Simulation summary

Formula; System; Functional; Remark; ΔH_rxn at 298 K [kJ/mol]
gas-phase reaction MoCl5 + Si(NH2)4 → Mo(NH2)Cl4 + SiCl(NH2)3; "second reactant: a molecular model of an amino group; surface modeled: silicon nitride"; CCSD(T)//ωB97X-D3(BJ); not checked against measurements; -64.5